Y16CdSi11 (P-4, no. 81) was studied in r²SCAN, where its density equals 4.45 g/cm³, its energy above competing phases equals 37 meV/atom, its cohesive energy equals 4.99 eV/atom and its states at Fermi level equals 0.27 per eV per atom.
Cd4SeS3 (Pm-3m, no. 221) was studied in r²SCAN+rVV10, where its density equals 6.28 g/cm³, its energy above competing phases equals 55 meV/atom and its cohesive energy equals 2.87 eV/atom.
Within r²SCAN, GdZr6WO16 (I-4m2, no. 119) is found to have a density of 7.01 g/cm³, an energy above competing phases of 71 meV/atom and a cohesive energy of 7.28 eV/atom.
Gd2WO6 (P212121) was studied in r²SCAN, where its density equals 8.15 g/cm³, its energy above competing phases equals 8 meV/atom and its cohesive energy equals 6.91 eV/atom.
CaTiO3 (R-3, no. 148) was studied in r²SCAN+U, where its density equals 3.72 g/cm³. Experiment gives CaTiO3 (perovskite, Pnma) a density of 4 g/cm³ (specific gravity).
Within r²SCAN, MnPtGe (P-62m) is found to have a density of 11.43 g/cm³, an energy above competing phases of 43 meV/atom, a cohesive energy of 4.73 eV/atom and a states at Fermi level of 0.38 per eV per atom.
Within r²SCAN, Co2Si (Pnma) is found to have a density of 7.74 g/cm³, an energy above competing phases of 4 meV/atom, a cohesive energy of 5.02 eV/atom and a states at Fermi level of 0.47 per eV per atom. In experiments on Co2Si (Pnma), the density is 7.28 g/cm³ (273 K).
Within r²SCAN, FeNiAs2 (Pmc21) (no spin) is found to have a density of 8.18 g/cm³, a cohesive energy of 3.88 eV/atom and a states at Fermi level of 0.607 per eV per atom.
Within r²SCAN, Ti5Ta2N8 (R-3m) is found to have a density of 8.06 g/cm³, a cohesive energy of 6.74 eV/atom and a states at Fermi level of 0.388 per eV per atom.
Ba3Y2Zr2Si16N28 (Pm, no. 6) was studied in r²SCAN, where its density equals 4.43 g/cm³, its energy above competing phases equals 37 meV/atom and its cohesive energy equals 6.01 eV/atom.
LuNiB4 (I4/mmm) was studied in r²SCAN, where its density equals 7.91 g/cm³, its energy above competing phases equals -10 meV/atom, its cohesive energy equals 6.22 eV/atom and its states at Fermi level equals 0.26 per eV per atom.
Rb2TiO3 (P-1, no. 2) was studied in r²SCAN, where its density equals 3.65 g/cm³ and its cohesive energy equals 5.01 eV/atom.
Within r²SCAN+rVV10, HfTa3Sn2C3 (P3m1, no. 156) is found to have a density of 12.52 g/cm³, an energy above competing phases of 80 meV/atom, a cohesive energy of 7.42 eV/atom and a states at Fermi level of 0.31 per eV per atom.
Within r²SCAN+rVV10, YCuTe2 (P3m1, no. 156) is found to have a density of 6.09 g/cm³, an energy above competing phases of 30 meV/atom and a cohesive energy of 4.40 eV/atom.
SrIr4Sn6 (I-42m, no. 121) was studied in r²SCAN, where its density equals 10.84 g/cm³, its energy above competing phases equals -42 meV/atom, its cohesive energy equals 4.98 eV/atom and its states at Fermi level equals 0.19 per eV per atom.
Within r²SCAN, CaAuSb (P63/mmc) is found to have a density of 7.75 g/cm³, a cohesive energy of 3.60 eV/atom and a states at Fermi level of 0.035 per eV per atom.
Within r²SCAN, BaCu2O4 (P4/mnc, no. 128) is found to have a density of 4.94 g/cm³, an energy above competing phases of 57 meV/atom and a cohesive energy of 4.42 eV/atom.
Cs16Ag7BiIn8Cl48 (Fm-3m) was studied in r²SCAN, where its density equals 4.00 g/cm³, its energy above competing phases equals 30 meV/atom, its cohesive energy equals 3.10 eV/atom and its states at Fermi level equals 0.05 per eV per atom.
Within r²SCAN+rVV10, Zn6In5GaAs6Te6 (Pm, no. 6) is found to have a density of 5.64 g/cm³, an energy above competing phases of 14 meV/atom and a cohesive energy of 2.93 eV/atom.
RbCu2Al3O6 (P21/m, no. 11) (no spin) was studied in r²SCAN, where its density equals 4.02 g/cm³, its cohesive energy equals 5.39 eV/atom and its states at Fermi level equals 0.299 per eV per atom.
Within r²SCAN, Rb4Nb4SbO6(B2O5)3(BO3) (P1, no. 1) is found to have a density of 3.76 g/cm³ and an energy above competing phases of 17 meV/atom.
Within r²SCAN+rVV10, Sc2ZrN2 (P-3m1, no. 164) is found to have a density of 4.86 g/cm³, an energy above competing phases of 62 meV/atom, a cohesive energy of 6.54 eV/atom and a states at Fermi level of 0.30 per eV per atom.
Ag2MgCl4 (Fd-3m) was studied in r²SCAN+rVV10, where its density equals 3.89 g/cm³, its energy above competing phases equals 63 meV/atom and its cohesive energy equals 3.19 eV/atom.
PtAu2 (Cmcm) was studied in r²SCAN+rVV10, where its density equals 19.62 g/cm³, its energy above competing phases equals 83 meV/atom, its cohesive energy equals 4.50 eV/atom and its states at Fermi level equals 0.41 per eV per atom.
PdMo13S26 (R3, no. 146) was studied in HSE06+D3, where its density equals 5.28 g/cm³ and its energy above competing phases equals 37 meV/atom.
Cr5O12 (Ia-3d, no. 230) was studied in r²SCAN+U, where its density equals 3.38 g/cm³ and its energy above competing phases equals 46 meV/atom.
Hf2Be17 (R-3m, no. 166) was studied in r²SCAN, where its density equals 4.83 g/cm³, its energy above competing phases equals -35 meV/atom, its cohesive energy equals 4.31 eV/atom and its states at Fermi level equals 0.16 per eV per atom. Measurements on Hf2Be17 (R-3m) find a density of 4.78 g/cm³ (rhombohedral, X-ray density).
Hf2GeSeS4 (R-3m, no. 166) was studied in r²SCAN, where its density equals 5.59 g/cm³, its energy above competing phases equals 4 meV/atom, its cohesive energy equals 5.29 eV/atom and its states at Fermi level equals 0.10 per eV per atom.
Ta3Be2Si (Pnma) was studied in r²SCAN, where its density equals 11.95 g/cm³, its energy above competing phases equals 16 meV/atom, its cohesive energy equals 6.51 eV/atom and its states at Fermi level equals 0.35 per eV per atom.
1T-GeTe2 (P-3m1) was studied in r²SCAN+rVV10, where its density equals 6.40 g/cm³, its energy above competing phases equals 128 meV/atom, its cohesive energy equals 2.94 eV/atom and its states at Fermi level equals 0.61 per eV per atom.
Tl4SrTeSe2 (I4/mcm, no. 140) was studied in r²SCAN+rVV10, where its density equals 8.11 g/cm³, its energy above competing phases equals 32 meV/atom and its cohesive energy equals 3.26 eV/atom.
Within r²SCAN, anatase TiO2 (I41/amd, no. 141) is found to have a density of 3.88 g/cm³, an energy above competing phases of -151 meV/atom and a cohesive energy of 6.78 eV/atom. In experiments on it, the density is 3.9 g/cm³ (anatase) and the cohesive energy is 6.5625 eV per atom (anatase, 0 K).